r²SCAN+rVV10 run on TiTe4(001) surface (P4/mcc), outermost layer a half-occupied layer of Te, subsurface Ti finished: E_surf = 0.5 J/m2
r²SCAN run on CaLa2PtO6(001) surface (P21/c), outermost layer a half-occupied layer of La, subsurface O finished: E_surf = 1.8 J/m2
r²SCAN run on ordered Mg0.75Zn0.25O(102) surface (Pmmm), outermost layer Mg3ZnO4, subsurface Mg3ZnO4 finished: E_surf = 1.0 J/m2
r²SCAN+U run on SrCoRuO6(11-20) surface (P312), outermost layer 2 O, subsurface O finished: E_surf = 0.7 J/m2
r²SCAN run on CuIrF6(010) surface (P-1), outermost layer F, subsurface 2 F finished: E_surf = 0.2 J/m2
r²SCAN run on LiRhF6(01-12) surface (R-3), outermost layer F, subsurface 2 F finished: E_surf = 0.1 J/m2
r²SCAN run on Ti2W5(10-11) surface (R-3m), outermost layer Ti, subsurface W finished: E_surf = 3.2 J/m2
r²SCAN+rVV10 run on SO3(001) surface (P21/c), outermost layer O, subsurface O and SO finished: E_surf = 0.1 J/m2
r²SCAN+rVV10 run on stibioclaudetite (SbAsO3) (P21/c), (010) surface plane, outermost layer AsO, subsurface SbO finished: E_surf = 0.2 J/m2
r²SCAN run on Y2Ru2Si2C(100) surface (C2/m), outermost layer a half-occupied layer of C, subsurface Y finished: E_surf = 1.9 J/m2
r²SCAN+rVV10 run on alpha-CsCl(321) surface (Pm-3m), outermost layer a half-occupied layer of CsCl, subsurface CsCl finished: E_surf = 0.3 J/m2
r²SCAN run on Y2Ni2Ga(001) surface (Immm), outermost layer Y, subsurface Ni2Ga finished: E_surf = 1.2 J/m2